DFT results

- yttrium substituted on the hafnium site at the 180° domain wall on (010) in ferroelectric Pca2_1 Hf0.5Zr0.5O2, with the tetragonal pattern kept and the polar layers in register, cations ordered in planes that alternate along c, at -2% biaxial strain across the polar axis, charge -1, defect at (0, 0, 0) of the non-polar parent's cell, one defect per 53 Å² of wall: HSE06 on r2SCAN+rVV10 geometries (remark: not checked against measurements; the periodic cell distorts the wall's potential step; a lower state, in which the wall leaves or distant rows reverse, isn't counted; uncorrected for its images' field, which can attract the wall) defect–domain-wall binding energy (positive = attractive) 0.332 eV
- Al_Hf–V_O complex at the 180° (100) domain wall in orthorhombic Pca2_1 Hf0.5Zr0.5O2, with the tetragonal pattern reversed and the polar layers in register, cations ordered in planes that alternate along c, charge +1, defect at (0, 0, 0) and (-0.25, -0.25, 0.25) of the non-polar parent's cell, 3-fold O site, one defect per 51 Å² of wall: HSE06 on r2SCAN+rVV10 geometries (remark: not checked against measurements; the wall slides freely from some places; uncorrected for its images' field, which can attract the wall) defect–domain-wall binding energy (positive = attractive) 0.689 eV
- a vacancy of O at the 180° domain wall on (100) in polar orthorhombic (Pca21) HfO2, with the tetragonal pattern reversed and the polar layers in register, charge 0, defect at (0.25, 0.75, 0.25) of the non-polar parent's cell, 3-fold O site, one defect per 51 Å² of wall: HSE06 on r2SCAN+rVV10 geometries (remark: not checked against measurements; the wall slides freely from some places) defect–domain-wall binding energy (positive = attractive) 0.338 eV
- proton bound to O at the 180° domain wall on (11-20) in R3c LiNbO3, the Y wall, charge +1, defect at (0.625, 0.875, 0.25) of the non-polar parent's rhombohedral cell, one defect per 82 Å² of wall: PBEsol on r2SCAN+rVV10 geometries (remark: not checked against measurements; uncorrected for its images' field, which can attract the wall) defect–domain-wall binding energy (positive = attractive) 0.088 eV, absolute energy difference between the two domains 0.009 eV
- O substituting for N at the 180° domain wall on (10-10) in wurtzite AlN, the zigzag inversion boundary IDB*, charge +1, one defect per 185 Å² of wall: r2SCAN+rVV10 (remark: not checked against measurements; uncorrected for its images' field, which can attract the wall) defect–domain-wall binding energy (positive = attractive) 0.136 eV, absolute energy difference between the two domains 0.000 eV
- hydrogen substituted on the oxygen site at the 180° domain wall on (010) in ferroelectric Pca2_1 HfO2, with the tetragonal pattern kept and the polar layers in register, charge +1, defect at (0.25, 0.25, 0.25) of the non-polar parent's cell, 4-fold O site, one defect per 53 Å² of wall: r2SCAN on r2SCAN+rVV10 geometries (remark: not checked against measurements; uncorrected for its images' field, which can attract the wall) defect–domain-wall binding energy (positive = attractive) 0.461 eV, absolute energy difference between the two domains 0.000 eV
- aluminum substituted on the hafnium site at the 180° domain wall on (010) in ferroelectric Pca2_1 HfO2, with the tetragonal pattern reversed and the polar layers in register, which is locally Pbca, charge -1, defect at (0, 0, 0) of the non-polar parent's cell, one defect per 53 Å² of wall: r2SCAN+rVV10 (remark: not checked against measurements; uncorrected for its images' field, which can attract the wall) defect–domain-wall binding energy (positive = attractive) 0.011 eV, absolute energy difference between the two domains 0.000 eV
- Lu in place of Ga at the 180° domain wall on (21-30) in wurtzite GaN, an IDB* with a kink every 2½ cells, whose step moves those kinks, charge 0, one defect per 87 Å² of wall: HSE06 on r2SCAN+rVV10 geometries (remark: not checked against measurements) defect–domain-wall binding energy (positive = attractive) 0.100 eV, absolute energy difference between the two domains 0.000 eV